Compound	Space group	System	Theory	Remark	E$_{form}$ [eV per atom]
BaSrGa6Al2	Pmn21	2 + 2 superlattice	r2SCAN	-	-0.4
Rb$_2$Al$_2$BiAsH$_2$	Pm	1 + 1 superlattice	r2SCAN+D4	doubtful: it includes the strain energy of another functional's geometry	-0.4
CaPdAlSi	R3m	-	RPA@r2SCAN	-	-0.5
Zr$_2$SiGe$_3$	Amm2	-	PBEsol	-	-0.4
CaPdAlGe	R3m	-	RPA@r2SCAN	-	-0.6
Co$_2$Al$_2$Ge	P$\bar{3}$m1	-	r2SCAN	-	-0.3
Ta$_2$Cr$_3$Co	R$\bar{3}$m	-	AM05	doubtful: it includes the strain energy of another functional's geometry	-0.1
Co$_2$GaGe	Fm$\bar{3}$m	-	LDA	doubtful: it includes the strain energy of another functional's geometry	-0.3
RbKNb$_2$O$_6$	Amm2	1 + 1 superlattice	r2SCAN	-	-2.8
SrNiPtGe	P2/c	2 + 2 superlattice	AM05	doubtful: it includes the strain energy of another functional's geometry	-0.5
Mg$_2$Ag$_2$AsP	P4/nmm	4 + 4 superlattice	PBEsol	-	-0.3
Ba$_2$CuAgSb$_2$	P$\bar{6}$m2	1 + 1 superlattice	SOGGA	-	-0.7
GeAsSe	C2/m	-	r2SCAN+D3(BJ)	-	-0.1
LaYAs$_2$Te$_2$	Pmc2$_1$	1 + 1 superlattice	PET-MAD-S 1.6 (machine-learned potential)	-	-1.4
Y$_2$RuZnB	P4/mmm	-	MACE-MPA-0 (machine-learned potential)	-	-0.3
CoPd$_2$InSb	P$\bar{6}$m2	-	PET-OMat-S (machine-learned potential)	-	-0.3